Calculated properties

SiCl4 adsorbed on bare Si(111), with adatoms and rest atoms (2×2), associative (non-dissociative) adsorption at 0.65 nm⁻² by rev-vdW-DF2//r²SCAN+rVV10 (remark: the same calculation in r2SCAN+rVV10 missed its lab check; at best metastable, as a reacted form is lower in r2SCAN+rVV10) -> E_ads (negative for stable adsorption) -0.49 eV
a Ge dangling bond (backed by three O) near the interface of GeO2 on Ge(111), 5.9 Å into the amorphous GeO2 from interface 2, total charge 0, reaction: Ge• + H2 → Ge-H + H by HSE06 (remark: one path at one site in one model; not checked against measurements) -> barrier for the forward reaction 1.10 eV, reverse barrier 0.11 eV, energy of the final state relative to the initial state 0.99 eV
reaction [Cu(H2O)4]⁺ + C3H6NO2⁻ ⇌ [Cu(C3H6NO2)(H2O)] + 3 H2O in aqueous solution, ligand, in any protonation state: L-alaninate by ωB97M-V/SMD//B3LYP-D4 with 12 explicit outer waters (remark: this method missed its lab check; the method's mean absolute error on like measurements is 1.8 log units) -> log K for binding at 25 °C 5.6, ΔG°_rxn(25 °C) -32.1 kJ/mol
second transition state in the aqueous cleavage of the B-O bond of [B(OH)2F-OSiH3]⁻ (a cluster model of borosilicate glass) by H3PO4, 3 further explicit waters, etchant at 1 mol/L, dissociative path; at this point: B-O forms by ωB97M-V/SMD//B3LYP-D4 -> q_IAO(central B) 0.99 e, IAO charge on the leaving O -0.91 e, Wiberg index of the developing B···O bond 0.24
bare Ru(0001), reaction Ru(tmm)(CO)3 → Ru(tmm)(CO)2* + CO* (Ru(tmm)(CO)3 = tricarbonyl(trimethylenemethane)ruthenium) at a full inhibitor layer of (dimethylamino)trimethylsilane (bound by SiMe3(NMe2) → SiC5H14N* + ½ H2; 1.9 per nm²), 1.57 nm² cell by r²SCAN+rVV10 (remark: the inhibitors move aside, over an unknown barrier) -> net Bader charge of the reacting C atom at the TS 0.70 e
carbon-bridged OSG (SiCOH) with bridging CH2:O = 1:3 (model Si32C16O48H32), reaction Si-C + HF → Si-F + H-C of one molecule with one Si-C bond, lowest identified by screening such bonds by PBE0-D3(BJ) on r²SCAN+rVV10 geometries (remark: barely checked against measurements; the glass is a bond-switching model; probably about 0.2 eV too low, to judge by coupled cluster on molecules) -> E(TS) − E(free molecule) − E(empty glass) 1.22 eV
MoO2Cl2 adsorbed on Mo(110) precovered with 23.2 B per nm², 1.12 nm² cell by rev-vdW-DF2 -> net Bader charge of the adsorbate -0.73 e, adsorption-induced work function change 0.27 eV, highest-frequency harmonic mode of the adsorbate 995 cm⁻¹
the reaction SiH3F* → SiH3* + F* on Si-terminated hexagonal MoSi2(10-11) by rev-vdW-DF2 -> d(F–Si) at the transition state for the bond being cleaved 1.87 Å, absolute value of the transition-state imaginary frequency, frozen slab 280 cm⁻¹, q_ads(TS), net Bader charge -0.32 e, zero-point energy contribution to the forward activation barrier -0.02 eV